GGA-PBEsol gives scandium monogermanide(001) in I41/amd (10.0-Å-thick slab) a density of states within about 0.2 eV of the Fermi energy of 0.767 states/eV per atom.
GGA-PBEsol gives TaPd3(100) in Pmmn (9.1-Å-thick slab) a density of states within about 0.2 eV of the Fermi energy of 0.706 states/eV per atom.